First-principles data

r²SCAN on HSE06 geometries gives C on Al's site next to C on O's site in α-Al2O3 (R-3c) (charge 0, spin 1/2, about C1 symmetry, nucleus: O with 4 Al at 1.83 to 2.00 Å, 2.6 Å from the atom with the most spin) (remark: in a test radical the isotropic part was over 25% off the all-electron value) an isotropic part of the ¹⁷O hyperfine tensor of -32.9 MHz and a ¹⁷O anisotropic hfi parameter (A∥ − a)/2 of -9.48 MHz.

r²SCAN on HSE06 geometries predicts that Zr on the Hf site neighboring Ti on the Hf site (Zr_Hf–Ti_Hf) in HfO2 (hafnium oxide) (#29) (charge -1, spin 1/2, about C1 symmetry, nucleus: O with 2 Hf at 2.02 to 2.10 Å and 1 Ti at 2.10 Å, 2.1 Å from the atom with the most spin) (remark: the electron may be partly the host's own; in a test radical the isotropic part was over 25% off the all-electron value) has an isotropic part of the ¹⁷O hyperfine tensor of 1.78 MHz and a ¹⁷O anisotropic hfi parameter (A∥ − a)/2 of -1.45 MHz.